Co₂Ni₂GeSi₃ in Pm was studied in PW91, where its average DOS within approximately ±0.2 eV of the Fermi level equals 0.369 states/eV per atom. Within r2SCAN, CaHfPd₄P₄ in C2/m is found to have an average DOS within approximately ±0.2 eV of the Fermi level of 0.264 states/eV per atom. Within PBEsol, Li₂Y in Fd3̄m (fixed Li₂Ca cell) is found to have an average DOS within approximately ±0.2 eV of the Fermi level of 1.030 states/eV per atom. TaNbVC₂ in R3m was studied in PBE, where its average DOS within approximately ±0.2 eV of the Fermi level equals 0.399 states/eV per atom.